DFT results

Mg2AsN3 (Cmc21, No. 36) | r2SCAN | theoretical bandgap energy 3.26 eV
K3RbCdAs2 (R3m, No. 160) | PBEsol (remark: without LO-TO splitting) | top zone-centre optical mode 255 1/cm
orthorhombic Cu2GeSe3 (Imm2, No. 44) | AM05 | DOS within ~0.2 eV of EF 0.148 states/eV per atom
PdPtZn10 (C2/m, No. 12) | BEEF-vdW | average volume per atom 14.9 Å³ per atom